DFT results

When CaB2O4 (Pbcn) is measured, the density is 2.7 g/cm³ (orthorhombic). r²SCAN+rVV10 gives CaB2O4 [#60] a ρ of 2.76 g/cc, an energy above the convex hull of competing phases of 26 meV atom⁻¹ and an atomization energy per atom of 6.69 eV/atom.

r²SCAN+rVV10 gives KMgHF2 [#194] a ρ of 2.61 g/cc, an energy above the convex hull of competing phases of 25 meV atom⁻¹ and an atomization energy per atom of 3.89 eV/atom.

r²SCAN predicts that Na4Ga3Ge3O12Br [#218] has a ρ of 3.40 g/cc, an energy above the convex hull of competing phases of -12 meV atom⁻¹ and an atomization energy per atom of 4.59 eV/atom.

r²SCAN predicts that YPt2B2C [#139] has a ρ of 11.05 g/cc, an energy above the convex hull of competing phases of 62 meV atom⁻¹, an atomization energy per atom of 6.61 eV/atom and a DOS(E_F) of 0.37 per eV per atom.

r²SCAN gives YThB5 [Pc] a ρ of 6.77 g/cc, an atomization energy per atom of 6.46 eV/atom and a DOS(E_F) of 0.29 per eV per atom.

r²SCAN predicts that intermetallic LiCuBe7 [#109] has a ρ of 2.79 g/cc, an energy above the convex hull of competing phases of 30 meV atom⁻¹, an atomization energy per atom of 3.59 eV/atom and a DOS(E_F) of 0.12 per eV per atom.

r²SCAN predicts that YMnGa [P-62m] has a ρ of 5.74 g/cc, an energy above the convex hull of competing phases of -9 meV atom⁻¹, an atomization energy per atom of 3.91 eV/atom and a DOS(E_F) of 0.42 per eV per atom.

r²SCAN+rVV10 gives ordered BeTe0.5Se0.5 [#115] a ρ of 4.74 g/cc, an energy above the convex hull of competing phases of 42 meV atom⁻¹ and an atomization energy per atom of 3.91 eV/atom.